{"compound": "interstitial nitrogen impurity just beneath the (100) face of molybdenum", "system": "N in its lowest-energy position at 2.15–4.3 Å depth, 1.3 atoms nm⁻²", "method": "rev-vdW-DF2", "remark": "this method missed its lab check on pure metals; reference state: run without spin, though it may be magnetic", "energy with respect to surface-adsorbed N [eV]": 2.57}
{"compound": "subsurface interstitial N under the Co/Si-terminated CoSi(100) surface", "system": "1.3 N atoms/nm², most stable site 2.15 to 4.3 Å deep", "method": "BEEF-vdW on rescaled rev-vdW-DF2 geometries", "remark": "the same calculation in rev-vdW-DF2 missed its lab check on pure metals", "energy with respect to surface-adsorbed N [eV]": 2.42}
{"compound": "interstitial nitrogen impurity just beneath the (100) face of rhodium", "system": "least tightly bound of 3 adsorbed N per cell (5.2 per nm²), incorporated at its most favorable site up to 2.15 Å into the slab, with the others kept on the surface", "method": "rev-vdW-DF2", "remark": "this method missed its lab check on pure metals", "energy with respect to surface-adsorbed N [eV]": 1.37}
{"compound": "interstitial N in the subsurface of Si-terminated ZrSi2(021)", "system": "axes c < a < b, the most weakly bound atom of an adsorbed layer of 9.8 N atoms/nm² (6 per cell), with the others left on the surface, most stable site 2.58 to 5.16 Å deep", "method": "rev-vdW-DF2", "remark": "this method missed its lab check on pure metals; the layer reconstructs the surface, and other reconstructions may be lower", "energy with respect to surface-adsorbed N [eV]": 1.79}